Within r²SCAN+rVV10//rev-vdW-DF2, Cp-covered Ir(211) (slab area 1.82 × 10⁻¹⁴ cm² per cell) (remark: not checked against measurements) is found to have a mean formation energy per adsorbate at 3.8 per nm², against CH4(g) and H2(g) of 4.80 eV.
Within r²SCAN+rVV10//rev-vdW-DF2, an adlayer of Cp on Si-terminated tetragonal MoSi2(112) (slab area 1.65 × 10⁻¹⁴ cm² per cell) (remark: not checked against measurements) is found to have a mean formation energy per adsorbate at 0.6 per nm², against CH4(g) and H2(g) of 5.75 eV, a mean formation energy per adsorbate at 1.2 per nm², against CH4(g) and H2(g) of 5.74 eV, a mean formation energy per adsorbate at 1.8 per nm², against CH4(g) and H2(g) of 5.87 eV, a mean formation energy per adsorbate at 2.4 per nm², against CH4(g) and H2(g) of 5.89 eV, a mean formation energy per adsorbate at 3.0 per nm², against CH4(g) and H2(g) of 5.86 eV and a mean formation energy per adsorbate at 3.6 per nm², against CH4(g) and H2(g) of 5.91 eV.